| crystal | functional | remark | result |
|---|---|---|---|
| film of MgO$_{2}$H$_{2}$ (0001) on BeTe (111)B, coincidence cell 2 | r2SCAN+rVV10 | - | work of separation (WoS) 1.22 J/m2; smallest cross-interface atomic separation 1.69 Å; dipole potential step across the interface -5.40 eV |
| film of In (101) on CuInSe$_{2}$ (101) | r2SCAN+rVV10 | this method failed a lab check: work of separation | work of separation (WoS) 0.744 J/m2 |
| film of CdF$_{2}$ (111) on BaS (100) | r2SCAN+rVV10 | - | work of separation (WoS) 0.680 J/m2; smallest cross-interface atomic separation 2.62 Å; dipole potential step across the interface 1.63 eV |
| Fm-3m K2Te(110) on Pm-3m CsPbCl3(110) | r2SCAN+rVV10 | - | work of separation (WoS) 0.579 J/m2; smallest cross-interface atomic separation 3.05 Å; dipole potential step across the interface -0.530 eV |
| film of CsF (110) on cubic CdS (110), coincidence cell 2 | r2SCAN+rVV10 | - | work of separation (WoS) 0.712 J/m2; smallest cross-interface atomic separation 2.27 Å; dipole potential step across the interface -2.74 eV |
| Fm-3m Li2S(110) on F-43m CdS(110) | r2SCAN+rVV10 | - | work of separation (WoS) 1.13 J/m2; smallest cross-interface atomic separation 2.45 Å; dipole potential step across the interface -0.974 eV |
| film of NaBr (100) on Zn$_{2}$SnO$_{4}$ (100) [spinel (110)], coincidence cell 3 | r2SCAN+rVV10 | - | work of separation (WoS) 0.741 J/m2; smallest cross-interface atomic separation 2.19 Å; dipole potential step across the interface -0.675 eV |
| film of Ru (10-10) on TaN (10-10) [P-6m2] | r2SCAN+rVV10 | - | work of separation (WoS) 3.15 J/m2; smallest cross-interface atomic separation 2.09 Å; contact potential difference -0.614 eV |